Calculated properties

[DFT (LDA)] CsInBr3 (P-1, No. 2): calculated smallest valence-to-conduction band gap at the same k-point = 2.545 eV
[DFT (r2SCAN)] In2SnBr2I2 (C2/m, No. 12), (010)-oriented surface, 10.8 Å thick layer: calculated smallest valence-to-conduction band gap at the same k-point = 1.141 eV